| compound | space group | case | method | remark | result |
|---|---|---|---|---|---|
| ottemannite Sn2S3 | - | -1% biaxial strain in the (001) plane | rVV10 | - | lowest ω_opt(Γ) (< 0 if imaginary) 31.69 1/cm |
| trigonal VHf2S2Se4 | P3m1 | - | LDA | doubtful: it includes the strain energy of another functional's geometry | E_f -1.16 eV/atom |